r2SCAN+rVV10 predicts that a 2D sheet of Pd₂SeS₃ (#7) (1 layer) has a mean distance to the nearest neighbour of 2.222 Å, a height between the outermost atoms of 5.323 Å, a lattice constant a of 5.506 Å and a lattice constant b of 5.619 Å.

r2SCAN meta-GGA predicts that the point defect As_{Se} in RbAg₃Se₂ (#164) (1 in 12) (remark: doubtful: the moment doesn't fit the electron count, so bands are partly filled on this k-mesh) has a computed widest gap near the Fermi level of 1.723 eV and a computed gap between filled and empty levels of 0.000 eV.

DFT (PBEsol) gives Au4In2Sb (R-3m) a lattice constant a of 3.606 Å, a lattice constant c of 39.63 Å, a density of 12.72 g/cm³, a mean distance to the nearest neighbour of 2.800 Å and a shortest distance between two atoms of 2.770 Å.

HSE06 hybrid DFT predicts that Ca4GaP (P4/mmm) has an elastic constant C33 of 81.47 GPa, an elastic constant C44 of 15.64 GPa and a Poisson's ratio (Hill average) of 0.240.

HSE06 hybrid DFT predicts that the (11-20) surface of In5N2PAs2 (R3m) (5.9 Å film) has a computed smallest direct gap of 1.242 eV.

r2SCAN meta-GGA gives the point defect Cr_{Mn} in VMnFeCo (#216) (1 in 8) (remark: doubtful) a lattice constant a of 5.814 Å, a mean distance from the doped site to its 8 nearest neighbours of 2.520 Å and a change in volume per atom of -0.403 %.

DFT (PBEsol) predicts that the (111) surface of Cs2PoI6 (Fm-3m) (20.3 Å film) has an electron affinity of 4.27 eV.

DFT (PBEsol) predicts that ScAl₂B₃N₆ (#157) has a volume of 8.8 Å³ per atom.

DFT (PBEsol) gives CsPbInCl₆ (#149) a shear modulus (Hill average) of 3.86 GPa, a Young's modulus (Hill average) of 10.53 GPa, an elastic constant C11 of 23.75 GPa and an elastic constant C12 of 17.06 GPa.

DFT (PBEsol) predicts that GaGe₃C₃N (#6) has a shear modulus (Hill average) of 139.9 GPa, a Young's modulus (Hill average) of 335.1 GPa, a Poisson's ratio (Hill average) of 0.197, a Vickers hardness (empirical estimate) of 21.13 GPa, a longitudinal speed of sound in a polycrystal of 7.894 km/s and a transverse speed of sound in a polycrystal of 4.848 km/s.

HSE06 hybrid DFT gives Ba₈RhAu₄ (#166) a density of states within about 0.4 eV of the Fermi level of 0.630 states/eV per atom.

HISS predicts that Rb₂LiRhBr₆(112̄0) surface (#164) (10.9 Å film) has an ionization energy of 7.38 eV.